Y4Pt2Ga5 (P2/m, monoclinic) was studied in r²SCAN, where its DOS(E_F) equals 0.52 per eV per atom.
Within r²SCAN, Hf2TiFe3 (P4/mmm, tetragonal) is found to have a mean atomic volume of 15 Å³ per atom.
Within r2SCAN+U, Zn2Co3O8 (P6_3mc, hexagonal) is found to have an average Bader charge of Zn of 1.41 e, an average Bader charge of Co of 1.67 e and an average Bader charge of O of -0.98 e.
Within r²SCAN, HfZrTiNi2Pd2As4 (Pm, monoclinic) is found to have a Hf 5d projected DOS at the Fermi level (states/eV per Hf atom) of 0.18, a Zr 4d projected DOS at the Fermi level (states/eV per Zr atom) of 0.22, a Ti 3d projected DOS at the Fermi level (states/eV per Ti atom) of 0.37, a Ni 3d projected DOS at the Fermi level (states/eV per Ni atom) of 0.16, a Pd 4d projected DOS at the Fermi level (states/eV per Pd atom) of 0.074 and an As 4s projected DOS at the Fermi level (states/eV per As atom) of 0.005.
MoPd2Ge3 (Pmc2_1, orthorhombic) was studied in r²SCAN, where its color coordinate L* equals 76, its redness (a*) equals 0.00, its color parameter b* equals 0.00 and its colour coordinate C* (CIELAB) equals 1.
Mg3UN4 (I4/mmm, tetragonal) was studied in r²SCAN, where its formation energy from the elements equals -1.3 eV per atom.
LaNiSi3 (I4mm) was studied in r²SCAN, where its ε″ (interband, 0.5 eV) equals 49, its ε″ (interband, 0.75 eV) equals 40, its ε″ (interband, 1 eV) equals 35, its ε″ (interband, 1.25 eV) equals 27, its ε″ (interband, 1.5 eV) equals 25 and its ε″ (interband, 2 eV) equals 26.
Within r2SCAN shifted to the HSE06 gap, Na3Sc3PuS8 (R-3m, rhombohedral) is found to have an ordinary refractive index at 589 nm of 2.72 and a refractive index along the c axis at 589 nm of 2.26.
Within r²SCAN, Zr4Cu3Au (Pmm2, orthorhombic) is found to have a DOS at the Fermi level (SOC included) of 0.91 per eV per atom.
Within r²SCAN, NaLiHfF6 (P-31c, trigonal) is found to have a mean atomic volume of 13 Å³ per atom.
Within r²SCAN, FeNiRhPd (Pmmm, orthorhombic) is found to have a logarithmic derivative of the magnetic moment with respect to volume of 0.50 and a bulk modulus of elasticity of 205 GPa.
Ti3PdPt2 (Cmmm, orthorhombic) was studied in r²SCAN, where its average Bader volume of Ti equals 10.1 Å3, its average Bader volume of Pd equals 18.8 Å3 and its average Bader volume of Pt equals 21.6 Å3.
Within r²SCAN, La2RhSi (P21/m) is found to have an EFG tensor eigenvalue V_zz for Rh of -19.9 ×10²¹ V/m², a (V_xx − V_yy)/V_zz at the Rh site of 0.72, an EFG tensor eigenvalue V_zz for Si of 0.90 ×10²¹ V/m² and a (V_xx − V_yy)/V_zz at the Si site of 0.61.
Within r²SCAN, NaCrSe2 (R-3m) is found to have an elastic shear modulus of 34.6 GPa, an E of 85.4 GPa, a ν of 0.23, a ρ_calc of 4.67 g/cm³, a bulk modulus of elasticity of 52.2 GPa and a universal anisotropy factor A_U of 0.57.
Within r2SCAN+rVV10, Tl3HBr4 (Pmn2_1, orthorhombic) is found to have a formation energy from the elements of -0.7 eV per atom.
MoPt3 (Pmmn) was studied in r²SCAN, where its bulk modulus K equals 290 GPa.